Simulation summary

r2SCAN+rVV10 gives W(NtBu)2(NMe2)2 adsorbed on fluorinated wurtzite ZnO(10-10), with 11.9 F per nm² (coverage 0.50 per nm², intact) (remark: the surface is metastable, as it has a lower form; a bond of the surface opens) a shortest bond from adsorbate W to surface F of 2.25 Å, a shortest bond from adsorbate N to surface Zn of 1.93 Å, a largest change in W-N bond length on adsorption of 0.125 Å and a largest change in C-N bond length on adsorption of 0.044 Å.